PBE run on hexagonal CsMgCl3 in P63/mmc, Ba substituting for Cs, 1 in 6 (remark: doubtful: the moment doesn't fit the electron count, so bands are partly filled on this k-mesh) finished: net spin magnetisation per cell = 0.747 Bohr magnetons, maximum local spin moment = 0.166 Bohr magnetons
rev-vdW-DF2 run on GeSb2Se4, V_{Ge}^{0} defect in a sheet, 28 atoms/cell (remark: doubtful) finished: net spin magnetisation per cell = 0.218 Bohr magnetons, maximum local spin moment = 0.033 Bohr magnetons
revPBE run on CoCl2 in I-42d, #122, Bi_{Co} defect, 1 of 10 replaced finished: net spin magnetisation per cell = 2 Bohr magnetons, maximum local spin moment = 2.288 Bohr magnetons
LDA+U run on delafossite YCuO2 in R-3m, Mg substituting for Cu, 1 in 7 finished: net spin magnetisation per cell = 0.914 Bohr magnetons, maximum local spin moment = 0.234 Bohr magnetons
mBJ run on B6N5P in R3, #146, V_{B}^{0} defect (site 4 of 4), 48 atoms/cell finished: net spin magnetisation per cell = 3 Bohr magnetons, maximum local spin moment = 0.482 Bohr magnetons
HSE06 run on Al3P2As in Cm, S substituting for P (site 2 of 4), 12.5% S (remark: doubtful) finished: net spin magnetisation per cell = 0.000 Bohr magnetons, maximum local spin moment = 0.000 Bohr magnetons
PBEsol run on layered perovskite Cs3Sb2Br9, Pb_{Sb} defect, 1 of 4 replaced (remark: doubtful: the moment doesn't fit the electron count, so bands are partly filled on this k-mesh) finished: net spin magnetisation per cell = 0.556 Bohr magnetons, maximum local spin moment = 0.052 Bohr magnetons
r2SCAN+rVV10 run on Mn3Nb3Li4Te2O16 in Cm, #8, V_{O}^{0} defect (site 2 of 12), 28 atoms/cell (remark: not the ground state; doubtful: the moment doesn't fit the electron count, so bands are partly filled on this k-mesh) finished: net spin magnetisation per cell = 14.5 Bohr magnetons, maximum local spin moment = 4.103 Bohr magnetons
r2SCAN run on AlGa5N6 in R3, #146, O_{N} defect (site 4 of 4), with 16.7% oxygen (remark: doubtful) finished: net spin magnetisation per cell = 0.323 Bohr magnetons, maximum local spin moment = 0.028 Bohr magnetons
PBE run on matlockite-type PbFBr, S_{Br} defect, 1 of 8 replaced finished: net spin magnetisation per cell = 0.999 Bohr magnetons, maximum local spin moment = 0.453 Bohr magnetons
r2SCAN run on Sn4Ge3Si5 in Cm, #8, V_{Si}^{0} defect (site 1 of 5), 36 atoms/cell (remark: doubtful) finished: net spin magnetisation per cell = 0.222 Bohr magnetons, maximum local spin moment = 0.035 Bohr magnetons
PBE+D3(BJ) run on SiS2 in P21/c, #14, B_{Si} defect, 1 of 12 replaced finished: net spin magnetisation per cell = 1 Bohr magnetons, maximum local spin moment = 0.125 Bohr magnetons
PBEsol run on MgCoGeO4 in Imma, neutral Mg-on-Co antisite, 28-atom cell finished: net spin magnetisation per cell = 3 Bohr magnetons, maximum local spin moment = 2.314 Bohr magnetons
r2SCAN run on Mg5Se2Te3 in C2/m, Mn substituting for Mg (site 3 of 3), 1 in 15 finished: net spin magnetisation per cell = 4.999 Bohr magnetons, maximum local spin moment = 4.429 Bohr magnetons
PBE run on HfTiS4 in Pc, neutral S vacancy (site 4 of 4), 24-atom cell finished: net spin magnetisation per cell = 2 Bohr magnetons, maximum local spin moment = 0.518 Bohr magnetons
PBE+D3 run on Ge3N4 in I-43d, #220, V_{Ge}^{0} defect, 28 atoms/cell finished: net spin magnetisation per cell = 4 Bohr magnetons, maximum local spin moment = 0.693 Bohr magnetons